Simulation summary

HSE06 predicts that the point defect Mn_{Ga} in monoclinic InGaZnO4 in P2/m (spin-5/2 centre with charge -1 and pseudo-Cs symmetry, Ga/Zn row-ordered structure) has a spin population summed over all Ga atoms of 0.01 electrons, a spin population summed over all In atoms of 0.01 electrons, a spin population summed over all Mn atoms of 4.63 electrons, a spin population summed over all O atoms of 0.33 electrons and a spin population summed over all Zn atoms of 0.02 electrons.
PBEsol on HSE06 geometries predicts that the H_{i}–Ga_{Hf} complex in HfZrO4 in Pc (polar o-phase, (001) planes stacked Hf/Zr/Hf/Zr, q = -1, spin state S = 1/2, local symmetry ~C1) (remark: this charge is never the stable one) has a spin population summed over all Ga atoms of 0.28 electrons, a spin population summed over all H atoms of 0.20 electrons, a spin population summed over all Hf atoms of 0.03 electrons, a spin population summed over all O atoms of 0.40 electrons and a spin population summed over all Zr atoms of 0.07 electrons.
PBEsol on HSE06 geometries gives Ru on Ga's site in zinc-blende GaP in F-43m (charge -1, spin 1, about C3v symmetry) (remark: the ground state is unsure) a spin population summed over all Ga atoms of 0.38 electrons, a spin population summed over all P atoms of 0.74 electrons and a spin population summed over all Ru atoms of 0.88 electrons.
DD-PBE0 on HSE06 geometries predicts that the S_{O}–Ga_{Si} complex in quartz (SiO2) in P3221 (charge state 0, total spin 1/2, approximate point group C1) has a spin population summed over all Ga atoms of -0.01 electrons, a spin population summed over all O atoms of 0.12 electrons, a spin population summed over all S atoms of 0.88 electrons and a spin population summed over all Si atoms of 0.01 electrons.